Computed values

When the initial uptake of bis(ethylcyclopentadienyl)ruthenium after the inhibitor butylamine (100 Pa; a full layer wherever it stays) on bare Ru(0001) versus amorphous Si<sub>3</sub>N<sub>4</sub> with 4.3 NH<sub>2</sub> and 4.3 NH per nm² (p<sub>precursor</sub> = 10 Pa) is calculated with transition-state theory on rev-vdW-DF2//r2SCAN+rVV10 (no better than guessing on published processes) (remark: this method missed its lab check on sticking probabilities; first steps on ideal surfaces, not a film's selectivity; one patch of a glass that a learned potential made; the slab has a lower form; this approach missed its lab check on selectivity; uptake on Ru(0001) is rough; uptake on Si3N4 is rough), the log10 of the uptake rate ratio of Ru(0001) to Si<sub>3</sub>N<sub>4</sub> at 150 °C is 16.9, the log10 of the uptake rate ratio of Ru(0001) to Si<sub>3</sub>N<sub>4</sub> at 250 °C is 13.7 and the log10 of the uptake rate ratio of Ru(0001) to Si<sub>3</sub>N<sub>4</sub> at 350 °C is 11.5.